| Crystal | Space group | System | Theory | Remark | Result |
|---|---|---|---|---|---|
| Bi3ScO6 | No. 148 | zirconium substituting for scandium (Zr_Sc), 3b (0 0 0.5), allowed μ_i giving the lowest defect E_form | r2SCAN with HSE06 band edges | further charges may be stable | defect formation energy ΔH_D,q (q = +1, E_F = E_V) -1.95 eV |
| MoO2(NO3)2(001) slab | No. 14 | outermost layer O, subsurface N | r2SCAN+rVV10 | - | outward displacement of the outermost O atoms relative to the slab centre -0.12 angstrom |
| GaP | - | zinc substituting for gallium (Zn_Ga) | hybrid DFT (HSE06) | - | total magnetic moment in charge state -1 0 μ_B |
| Ti3Co5B2(110) slab | No. 127 | outermost layer 2 Ti, subsurface TiCo2 and, on the other side, outermost layer TiCo2, subsurface B | DFT (r2SCAN) | - | γ_avg 2.93 J/m2; azimuthally averaged mean surface stress (tensile > 0) 3.4 N/m |
| RuPSe | No. 14 | chlorine substituting for selenium (Cl_Se) | hybrid DFT (HSE06) | - | (0/+1) CTL above the VBM 0.31 eV; (0/+1) CTL below the CBM 0.51 eV; (−1/0) CTL above the VBM 0.60 eV; (−1/0) CTL below the CBM 0.22 eV |
| FeTiO3 | No. 167 | chemically disordered alloy | r2SCAN+U | - | site-averaged size of the atomic-sphere spin moment on iron 3.37 μ_B |
| Sr6YSc(BO3)6(10-11) slab | No. 148 | outermost layer a half-occupied layer of ScO2, subsurface O, from the bulk band edges | DFT (r2SCAN) | - | VBM depth below vacuum 6.90 eV |
| pyrochlore Dy2Sn2O7(110) slab | - | outermost layer a half-occupied layer of O, subsurface a half-occupied layer of DySn, a half-occupied layer of O and DySnO3 | DFT (r2SCAN) | - | outward displacement of the outermost O atoms relative to the slab centre -0.13 angstrom |
| YbPdGa | Pnma | (100) surface, ending in half a plane of Yb over Yb | DFT (r2SCAN) | - | vacuum work function 2.66 eV |
| Cs2IrCl6(111) slab | No. 225 | outermost layer Cs, subsurface 3 Cl, from the bulk band edges | hybrid DFT (HSE06) | - | VBM depth below vacuum 6.65 eV |
| sapphire (Al2O3) | - | carbon substituting for oxygen (C_O) | r2SCAN with HSE06 band edges | further charges may be stable | PL FWHM (300 K, electron capture, initial charge 0) 0.80 eV |
| Mg3Au(10-11) slab | No. 165 | outermost layer Mg, subsurface MgAu | DFT (r2SCAN) | - | vacuum work function 3.63 eV |
| potassium niobium selenide K$_3$NbSe$_4$ | Pnma, no. 62 | Tm substituting for K, site 8d at 0.06 0.55 0.29, in the growth that favours it most | r2SCAN+rVV10 with HSE06 band edges | further charges may be stable | formation energy ΔE_f with the Fermi level at the center of the bandgap 2.00 eV |
| BiScRuO6(0001) slab | No. 163 | outermost layer a half-occupied layer of Bi, subsurface 3 O | DFT (r2SCAN) | - | vacuum work function 5.10 eV |
| K3As | P63/mmc | (10-11) surface, ending in K over 2 K, from the bulk band edges | hybrid DFT (HSE06) | - | EA 1.45 eV |
| MgAs2 | No. 98 | sulfur substituting for arsenic (S_As), at the defect's most favorable μ limit | r2SCAN with HSE06 band edges | - | formation energy ΔE_f with the Fermi level at the center of the bandgap 1.86 eV |
| Gd0.25Er0.75VO4 | No. 141 | chemically disordered alloy | DFT (r2SCAN) | - | V/N 13.1 Å³ per atom |
| B-Ta2O5 | No. 15 | interstitial molybdenum atom (Mo_i) | hybrid DFT (HSE06) | - | (0/+1) CTL above the VBM 3.70 eV; (0/+1) CTL below the CBM 1.00 eV |
| Bi3InSe6 | No. 160 | - | r2SCAN+rVV10 | - | closest In–Se contact distance 2.69 angstrom; closest Bi–Se contact distance 2.84 angstrom |
| K2TeO3 | No. 147 | nitrogen substituting for oxygen (N_O) | r2SCAN with HSE06 band edges | - | number of unpaired electrons in the +3 charge state 2; number of unpaired electrons in the +2 charge state 1; number of unpaired electrons in the +1 charge state 0.00; number of unpaired electrons in the 0 charge state 1; number of unpaired electrons in the -1 charge state 0.00 |
| BaNiPdO4(110) slab | No. 74 | outermost layer a half-occupied layer of Ba, subsurface 2 O, from the bulk band edges | r2SCAN+U | - | VBM depth below vacuum 3.41 eV |
| Bi2Te0.733Se2.267 | No. 166 | chemically disordered alloy | r2SCAN+rVV10 | - | V/N 30.6 Å³ per atom |
| Ba3Al2N4(100) slab | No. 52 | outermost layer 2 Ba, subsurface 2 N and 2 N | DFT (r2SCAN) | The ionisation energy lies outside the usual range, so it may be wrong | outward displacement of the outermost Ba atoms relative to the slab centre 0.37 angstrom |
| HfZrO4 | No. 7 | fluorine-tantalum pair (F_O–Ta_Hf), chemically ordered alloy | PBE0 | - | binding energy ((F_O–Ta_Hf)^+2 formed from F_O^+1 + Ta_Hf^+1, > 0 is attractive) -0.25 eV; binding energy ((F_O–Ta_Hf)^+1 formed from F_O^+1 + Ta_Hf^0, > 0 is attractive) -0.03 eV |